Computed values

rev-vdW-DF2 run on dissociation of adsorbed NHN into adsorbed NH and adsorbed N on the N-terminated (10-11) surface of ε-TaN finished: breaking N–N bond length in the transition state = 2.00 angstrom, abs(ν_imag) at the TS, rigid slab = 447 cm^-1, Bader charge on the adsorbate in the transition state (net) = -1.79 e, E_ZPE(TS) − E_ZPE(IS) = -0.08 eV
rev-vdW-DF2 run on the reaction N2* → 2 N* on Mo(110) precovered with 16.9 Si per nm², 1.12 nm² cell (remark: the barrier may be too high, as the path starts above the reactants' lowest state; a lower path, on which other bonds change too, may exist) finished: breaking N–N bond length in the transition state = 1.98 angstrom, abs(ν_imag) at the TS, rigid slab = 462 cm^-1, Bader charge on the adsorbate in the transition state (net) = -3.22 e, E_ZPE(TS) − E_ZPE(IS) = 0.00 eV
rev-vdW-DF2 run on the reaction NH2NH* → NH2* + NH* on Ru(10-15) finished: breaking N–N bond length in the transition state = 1.97 angstrom, abs(ν_imag) at the TS, rigid slab = 433 cm^-1, Bader charge on the adsorbate in the transition state (net) = -0.58 e, E_ZPE(TS) − E_ZPE(IS) = -0.13 eV
rev-vdW-DF2 run on the reaction N2* → 2 N* on Si-terminated tetragonal MoSi2(112) (remark: the surface itself rearranges) finished: breaking N–N bond length in the transition state = 1.85 angstrom, abs(ν_imag) at the TS, rigid slab = 428 cm^-1, Bader charge on the adsorbate in the transition state (net) = -2.71 e, E_ZPE(TS) − E_ZPE(IS) = -0.02 eV
rev-vdW-DF2 run on the reaction N2* → 2 N* on Rh(111) precovered with 7.0 Cl per nm², 1.01 nm² cell (remark: the layer rearranges into a higher form than its reference, and a lower one may exist) finished: breaking N–N bond length in the transition state = 1.81 angstrom, abs(ν_imag) at the TS, rigid slab = 530 cm^-1, Bader charge on the adsorbate in the transition state (net) = -0.93 e, E_ZPE(TS) − E_ZPE(IS) = -0.02 eV
rev-vdW-DF2 run on decomposition of adsorbed CH2N(CH2)NH2 to adsorbed CH2NCH2 and adsorbed NH2 on the Ir(111) surface finished: breaking N–N bond length in the transition state = 2.34 angstrom, abs(ν_imag) at the TS, rigid slab = 220 cm^-1, Bader charge on the adsorbate in the transition state (net) = -0.18 e, E_ZPE(TS) − E_ZPE(IS) = -0.22 eV
rev-vdW-DF2 run on reaction N2* → 2 N* on Al-terminated γ-TiAl(110) finished: breaking N–N bond length in the transition state = 1.79 angstrom, abs(ν_imag) at the TS, rigid slab = 386 cm^-1, Bader charge on the adsorbate in the transition state (net) = -3.29 e, E_ZPE(TS) − E_ZPE(IS) = -0.05 eV
rev-vdW-DF2 run on N2(ads) → 2 N(ads) on mixed-terminated (Al/Ni) NiAl(110) finished: breaking N–N bond length in the transition state = 1.81 angstrom, abs(ν_imag) at the TS, rigid slab = 533 cm^-1, Bader charge on the adsorbate in the transition state (net) = -2.49 e, E_ZPE(TS) − E_ZPE(IS) = -0.07 eV
rev-vdW-DF2 run on the reaction N2* → 2 N* on Ni/Si-terminated NiSi(111) finished: breaking N–N bond length in the transition state = 2.04 angstrom, abs(ν_imag) at the TS, rigid slab = 472 cm^-1, Bader charge on the adsorbate in the transition state (net) = -2.93 e, E_ZPE(TS) − E_ZPE(IS) = -0.06 eV